[DFT (r2SCAN)] V₂PtC (P6₃/mmc, No. 194): perceptual lightness L* = 85, CIELAB a* = -1, colour coordinate b* = 9, C* value in CIELAB color space = 9
[DFT (r2SCAN)] TiWRh₆ (P4/mmm, No. 123): Fermi-level DOS projected onto Ti 3d orbitals (per eV per Ti atom) = 0.25, Fermi-level DOS projected onto W 5d orbitals (per eV per W atom) = 0.26, Fermi-level DOS projected onto Rh 4d orbitals (per eV per Rh atom) = 0.47
[r2SCAN+U] CoFeO(BO3) warwickite (Pnma): zz component of the B electric-field-gradient tensor in its principal axis system = 2.77 ×10²¹ V/m², (V_xx − V_yy)/V_zz at the B site = 0.27, B quadrupolar coupling magnitude = 2.72 MHz, max. NQR freq. (B) = 1.38 MHz
[DFT (r2SCAN)] Mg₈RhSn₂ (Immm, No. 71): second-order elastic constant C11 = 91.5 GPa, second-order elastic constant C12 = 49.5 GPa, second-order elastic constant C13 = 30.3 GPa, second-order elastic constant C22 = 61.1 GPa, second-order elastic constant C23 = 33.4 GPa, second-order elastic constant C33 = 71.3 GPa
[DFT (r2SCAN)] LiCaAlN₂ (P2₁/c, No. 14): band gap pressure coefficient = -1.4 meV/GPa, computed V(dE_g/dV) = 0.16 eV, computed logarithmic volume derivative of the minimum direct bandgap = -0.24 eV, bulk modulus = 118 GPa
[DFT (r2SCAN)] NiPd12Cu6 (R-3): shortest Pd–Cu distance = 2.66 Å, shortest Pd–Pd distance = 2.66 Å, shortest Ni–Pd distance = 2.69 Å
[hybrid DFT (HSE06)] CoGaWO₆ (P4₂nm, No. 102): computed minimum direct band gap = 2.87 eV, computed electronic band gap E_g with SOC included = 2.87 eV
[DFT (r2SCAN)] Pd₉AuSb₂ (P4/mmm, No. 123), 121Sb Mössbauer spectroscopy: Sb Mössbauer isomer shift with respect to InSb = 0.65 mm/s, nuclear quadrupole coupling constant of antimony = 1.18 mm/s, zz component of the Sb electric-field-gradient tensor in its principal axis system = -2.69 ×10²¹ V/m², (V_xx − V_yy)/V_zz at the Sb site = 0.00